Simulation summary

r2SCAN meta-GGA run on tetragonal AlFe3Ni4 (space group #139) finished: bulk resistivity times mean free path along the axis where the product is largest = 9.80 ×10⁻¹⁶ Ω m², current spin polarization = 61 %
r2SCAN+rVV10 shifted to the HSE06 gap run on C7H6ClNO4S (space group P-1) finished: refractive index extrapolated to infinite wavelength = 1.81, high-frequency relative permittivity = 3.27, n(589 nm) = 1.86, birefringence Δn at long wavelengths = 0.415, 589 nm birefringence = 0.471, reciprocal dispersive power = 19